Computed values

Task: estimate the r2SCAN on HSE06 geometries result for cobalt replacing gallium (Co_Ga) in InGaZnO4 (space group P2/m, #10) (Ga and Zn ordered in rows, charge +1, spin 3/2, about Cs symmetry, nucleus: O with 1 Co at 1.84 Å, 1 Ga at 1.93 Å and 1 Zn at 2.04 Å, 1.84 Å from the atom with the most spin, mean of 2 alike) (remark: the ground state is unsure; in a test radical the isotropic part was over 25% off the all-electron value).
Answer: a_iso(¹⁷O) -22.3 MHz and anisotropic part b of the ¹⁷O hyperfine interaction (A∥ = a_iso + 2b) -2.93 MHz

Q: What does HSE06 hybrid DFT give for chromium replacing hafnium (Cr_Hf) in monoclinic HfO2 (charge -2, spin 2, about C1 symmetry, nucleus: O with 2 Hf at 1.99 to 2.07 Å and 1 Cr at 2.00 Å, 2.0 Å from the atom with the most spin)?
A: The a_iso(¹⁷O) is 2.94 MHz, the anisotropic part b of the ¹⁷O hyperfine interaction (A∥ = a_iso + 2b) is 0.28 MHz, the net spin within the atom's Voronoi cell is 0.030 electrons, the spin-up minus spin-down s occupation in the atom's PAW sphere is -0.002 electrons and the PAW-sphere p spin population of the atom is -0.006 electrons.

Q: What does DD-PBE0 on HSE06 geometries give for carbon replacing oxygen (C_O) in corundum (Al2O3) (charge +3, spin 1/2, about C1 symmetry, nucleus: O with 4 Al at 1.85 to 1.97 Å, 2.52 Å from the atom with the most spin)?
A: The a_iso(¹⁷O) is -16.4 MHz, the anisotropic part b of the ¹⁷O hyperfine interaction (A∥ = a_iso + 2b) is -7.38 MHz, the electric quadrupole interaction constant eQV_zz/h of O-17 is 2.82 MHz and the net spin within the atom's Voronoi cell is 0.041 electrons.

Task: estimate the r2SCAN on HSE06 geometries result for arsenic replacing zirconium (As_Zr) in monoclinic ZrO2 (space group P21/c, #14) (charge 0, spin 1/2, about C1 symmetry, nucleus: O with 1 As at 1.79 Å and 2 Zr at 2.14 to 2.16 Å, 1.79 Å from the atom with the most spin) (remark: this charge is never the stable one; in a test radical the isotropic part was over 25% off the all-electron value).
Answer: a_iso(¹⁷O) -2.97 MHz and anisotropic part b of the ¹⁷O hyperfine interaction (A∥ = a_iso + 2b) -6.80 MHz

Q: What does PBEsol on HSE06 geometries give for fluorine replacing oxygen complexed with nitrogen replacing oxygen (F_O–N_O) in cubic In2O3 (charge +1, spin 1/2, about C1 symmetry, nucleus: O with 4 In at 2.17 to 2.22 Å, 2.91 Å from the atom with the most spin)?
A: The a_iso(¹⁷O) is -5.38 MHz, the anisotropic part b of the ¹⁷O hyperfine interaction (A∥ = a_iso + 2b) is -9.29 MHz, the electric quadrupole interaction constant eQV_zz/h of O-17 is 1.83 MHz and the net spin within the atom's Voronoi cell is 0.055 electrons.

Task: estimate the r2SCAN on HSE06 geometries result for arsenic replacing silicon complexed with phosphorus replacing silicon (As_Si–P_Si) in α-quartz SiO2 (space group P3221, #154) (charge +1, spin 1/2, about C1 symmetry, nucleus: O with 1 P at 1.52 Å and 1 As at 2.01 Å, 2.01 Å from the atom with the most spin) (remark: this charge is never the stable one; in a test radical the isotropic part was over 25% off the all-electron value).
Answer: a_iso(¹⁷O) -171 MHz and anisotropic part b of the ¹⁷O hyperfine interaction (A∥ = a_iso + 2b) -38.0 MHz

Q: What does DD-PBE0 on HSE06 geometries give for titanium replacing gallium complexed with a vacant gallium site (Ti_Ga–Va_Ga) in β-Ga2O3 (charge 0, spin 1, on the Ga site with 4 O at a mean 1.84 Å and the Ga site with 4 O at a mean 1.84 Å, about C2h symmetry, nucleus: O with 4 Ga at 1.88 to 2.10 Å, 2.74 Å from the atom with the most spin, mean of 4 alike)?
A: The a_iso(¹⁷O) is -2.19 MHz, the anisotropic part b of the ¹⁷O hyperfine interaction (A∥ = a_iso + 2b) is -2.28 MHz, the electric quadrupole interaction constant eQV_zz/h of O-17 is -2.30 MHz and the net spin within the atom's Voronoi cell is 0.023 electrons.

Q: What does DD-PBE0 on HSE06 geometries give for Co on Zn's site in wurtzite ZnO (space group P63mc) (charge +1, spin 2, about Cs symmetry, nucleus: O with 1 Co at 1.86 Å and 3 Zn at 2.02 to 2.06 Å, 1.86 Å from the atom with the most spin)?
A: The a_iso(¹⁷O) is -14.3 MHz, the anisotropic part b of the ¹⁷O hyperfine interaction (A∥ = a_iso + 2b) is -3.52 MHz, the electric quadrupole interaction constant eQV_zz/h of O-17 is -1.09 MHz and the net spin within the atom's Voronoi cell is 0.203 electrons.

Task: estimate the HSE06 hybrid DFT result for fluorine replacing oxygen (F_O) in ordered Hf0.5Zr0.5O2 (space group Pc, #7) (polar orthorhombic phase, Hf and Zr in alternate (001) planes, charge 0, spin 1/2, on the O site with 1 Hf and 2 Zr at a mean 2.11 Å, about C1 symmetry, nucleus: O with 2 Zr at 2.01 to 2.21 Å and 1 Hf at 2.09 Å, 2.21 Å from the atom with the most spin).
Answer: a_iso(¹⁷O) -3.65 MHz, anisotropic part b of the ¹⁷O hyperfine interaction (A∥ = a_iso + 2b) -3.75 MHz, electric quadrupole interaction constant eQV_zz/h of O-17 1.66 MHz, nuclear quadrupole coupling asymmetry η 0.51, net spin within the atom's Voronoi cell 0.055 electrons and PAW-sphere p spin population of the atom 0.011 electrons

Task: estimate the DD-PBE0 on HSE06 geometries result for a vacancy of Ge in rutile GeO2 (space group P42/mnm) (charge 0, spin 1, about Cs symmetry, nucleus: O with 1 O at 1.23 Å and 2 Ge at 2.13 to 2.17 Å, 1.23 Å from the atom with the most spin) (remark: a lower, rearranged state exists; the state is in doubt; the ground state is unsure).
Answer: a_iso(¹⁷O) -20.9 MHz, anisotropic part b of the ¹⁷O hyperfine interaction (A∥ = a_iso + 2b) 23.3 MHz, electric quadrupole interaction constant eQV_zz/h of O-17 -12.3 MHz and net spin within the atom's Voronoi cell 0.489 electrons

Q: What does r2SCAN on HSE06 geometries give for a vacancy of Mg next to interstitial H in MgO (space group Fm-3m) (charge 0, spin 1/2, about C4v symmetry, nucleus: O with 5 Mg at 2.14 to 2.23 Å, with the most spin) (remark: HSE06, which gave the structure, may spread the hole too far; in a test radical the isotropic part was over 25% off the all-electron value)?
A: The a_iso(¹⁷O) is -75.5 MHz and the anisotropic part b of the ¹⁷O hyperfine interaction (A∥ = a_iso + 2b) is -90.1 MHz.

Task: estimate the PBEsol on HSE06 geometries result for fluorine replacing oxygen (F_O) in rutile TiO2 (space group P42/mnm, #136) (charge 0, spin 1/2, about Cs symmetry, nucleus: O with 3 Ti at 1.88 to 2.02 Å, 2.02 Å from the atom with the most spin).
Answer: a_iso(¹⁷O) 5.02 MHz, anisotropic part b of the ¹⁷O hyperfine interaction (A∥ = a_iso + 2b) -2.15 MHz and net spin within the atom's Voronoi cell 0.012 electrons

Q: What does HSE06 hybrid DFT give for a vacant silicon site (Va_Si) in hafnon (HfSiO4) (charge +1, spin 3/2, about Cs symmetry, nucleus: O with 1 O at 1.31 Å and 2 Hf at 2.15 to 2.79 Å, 5.59 Å from the atom with the most spin) (remark: this charge is never the stable one; a lower, rearranged state exists; the state is in doubt; the ground state is unsure)?
A: The a_iso(¹⁷O) is -13.6 MHz, the anisotropic part b of the ¹⁷O hyperfine interaction (A∥ = a_iso + 2b) is -27.6 MHz, the electric quadrupole interaction constant eQV_zz/h of O-17 is -13.8 MHz, the nuclear quadrupole coupling asymmetry η is 0.78, the net spin within the atom's Voronoi cell is 0.464 electrons and the spin-up minus spin-down s occupation in the atom's PAW sphere is 0.008 electrons.